| Formula | Symmetry | Functional | Calculated energy gap [eV] |
|---|---|---|---|
| Y6SiTe3S2 | C2/m | DFT-r2SCAN | 0.0 |
| Ni$_{2}$CuTe$_{4}$S$_{2}$ | #8 | HSE06+D3(BJ) | 0.0 |